Calculations on the neutral Fe(B) defect (site 1 of 3) in B4FeHf (Cmmm) (vs. pure elements, 24 atoms/cell) with r2SCAN+rVV10 yield a ΔE_f of 3.79 eV.
With HSE06, we obtain for the Hg(Li) defect (next to 6 Cl) in BrCl3Li4 (Pm-3m) (1 out of 16) a calculated largest E_g near the Fermi energy of 3.004 eV, a calculated E_LUMO − E_HOMO of 1.029 eV, a net μ_spin per cell of 1 μ_B and a maximum spin magnetic moment on a single atom of 0.458 μ_B.